Simulation summary

Task: estimate the r2SCAN0 result for ScAlInGaO6 (#146) (remark: doubtful: it includes the strain energy of another functional's geometry).
Answer: energy of mixing from Sc2InGaO6 and Al2InGaO6 in the R3 structure 0.404 meV/atom